formula, space group, system, theory, result
In3AuSn, Cm, "biaxial ε_∥ = +2.4%, (001) plane", GGA-PBEsol, maximum distance from Sn to its first-shell neighbors 3.581 angstrom; strain along the (001) plane normal -2.043 %
HfSn2SiO8, C2/m, -, r²SCAN, conduction-band effective mass 0.32 m0